Simulation summary

| Crystal | Symmetry | Case | Functional | Cell volume per atom [Å³ per atom] |
|---|---|---|---|---|
| intermetallic ScZr₃ | P6̄m2, #187 | - | HISS+SOC | 24.1 |
| Ta2Cu | Fmmm | - | DFT-LDA | 15.3 |
| Mg2Zn3Se4Te | Imm2 | at 8 GPa | r²SCAN | 22.6 |
| Lu₂SbTe | P4/mmm, #123 | - | OFR2 | 26.8 |
| K4TlF5 | I4 | - | PET-MAD-S 1.6 (machine-learned potential) | 19.4 |
| NaCl-type InSe | - | - | HSE | 25.1 |
| Be₂Mg₂STe₃ | P4̄m2, #115 | - | MS0 | 25.3 |
| Ga5N3O3 | Pmm2 | - | r2SCAN+D3(BJ) | 12.2 |
| BaNi₂As₂ (barium nickel arsenide) | C2/m, #12 | - | optB86b-vdW | 19.8 |
| YCuOTe | P4/nmm, #129 | - | r²SCAN | 18.6 |
| CsNa₂As (cesium sodium arsenide) | Fm3̄m, #225 | - | PBEsol+D3 | 27.9 |
| scheelite-type BaWO4 | I41/a | - | PET-OMAD-S (machine-learned potential) | 16.5 |
| La₂GaGe (lanthanum gallium germanide) | Fm3̄m, #225 | - | r²SCAN | 26.7 |
| intermetallic TaV₃Nb₂Ru₂ | Fmmm, #69 | - | HSE | 14.8 |
| FrKI2 | R-3m | - | vdW-DF2 | 54.7 |
| B₂AsP | P3m1, #156 | 1/1 superlattice | r²SCAN | 12.7 |